rhombohedral GaAl(BO3)2 (R-3), evaluated at temperature T = 300 K by r²SCAN → phonon frequency below which 50% of the heat is carried 131 cm^-1, phonon frequency below which 90% of the heat is carried 351 cm^-1
orthorhombic Sr3TaP3O (Pnma), evaluated at temperature T = 600 K by r²SCAN+rVV10 → phonon frequency below which 50% of the heat is carried 39 cm^-1, phonon frequency below which 90% of the heat is carried 77 cm^-1
hexagonal VW3Se8 (vanadium tungsten selenide) (P-6m2), evaluated at temperature T = 300 K by r²SCAN+rVV10 → phonon frequency below which 50% of the heat is carried 69 cm^-1, phonon frequency below which 90% of the heat is carried 109 cm^-1
rhombohedral ZnPtO3 (zinc platinum oxide) (R-3), evaluated at temperature T = 600 K by r²SCAN → phonon frequency below which 50% of the heat is carried 61 cm^-1, phonon frequency below which 90% of the heat is carried 165 cm^-1
tetragonal InAlN2 (indium aluminum nitride) (I-42d), evaluated at temperature T = 300 K by r²SCAN → phonon frequency below which 50% of the heat is carried 70 cm^-1, phonon frequency below which 90% of the heat is carried 133 cm^-1
monoclinic MnTa2S6 (manganese tantalum sulfide) (C2/m), evaluated at temperature T = 300 K by r²SCAN+rVV10 → phonon frequency below which 50% of the heat is carried 51 cm^-1, phonon frequency below which 90% of the heat is carried 114 cm^-1
D022 TaPd3 (I4/mmm), at 300 K by r²SCAN → phonon frequency below which 50% of the heat is carried 94 cm^-1, phonon frequency below which 90% of the heat is carried 161 cm^-1
CdZn3Se4 (P-4m2), at 300 K by r²SCAN+rVV10 → phonon frequency below which 50% of the heat is carried 35 cm^-1, phonon frequency below which 90% of the heat is carried 95 cm^-1
monoclinic BaMn2FeSi2O9 (C2), evaluated at temperature T = 300 K by r²SCAN+U → phonon frequency below which 50% of the heat is carried 67 cm^-1, phonon frequency below which 90% of the heat is carried 479 cm^-1
tetragonal Si2BAs (I-42d), evaluated at temperature T = 300 K by r²SCAN → phonon frequency below which 50% of the heat is carried 91 cm^-1, phonon frequency below which 90% of the heat is carried 159 cm^-1
trigonal YCuTe2 (yttrium copper telluride) (P3m1), evaluated at temperature T = 300 K by r²SCAN+rVV10 → phonon frequency below which 50% of the heat is carried 37 cm^-1, phonon frequency below which 90% of the heat is carried 73 cm^-1
hexagonal Mn3CrO8 (manganese chromium oxide) (P63mc), evaluated at temperature T = 600 K by r²SCAN+U → phonon frequency below which 50% of the heat is carried 89 cm^-1, phonon frequency below which 90% of the heat is carried 197 cm^-1
tetragonal AlPS4 (P-42c), evaluated at temperature T = 300 K by r²SCAN+rVV10 → phonon frequency below which 50% of the heat is carried 191 cm^-1, phonon frequency below which 90% of the heat is carried 325 cm^-1
rhombohedral KErS2 (potassium erbium sulfide) (R-3m), evaluated at temperature T = 600 K by r²SCAN+rVV10 → phonon frequency below which 50% of the heat is carried 63 cm^-1, phonon frequency below which 90% of the heat is carried 125 cm^-1
rhombohedral RbNdSe2 (rubidium neodymium selenide) (R-3m), evaluated at temperature T = 300 K by r²SCAN+rVV10 → phonon frequency below which 50% of the heat is carried 53 cm^-1, phonon frequency below which 90% of the heat is carried 107 cm^-1
orthorhombic Fe4O3F5 (Cmcm), evaluated at temperature T = 300 K by r²SCAN+U → phonon frequency below which 50% of the heat is carried 88 cm^-1, phonon frequency below which 90% of the heat is carried 214 cm^-1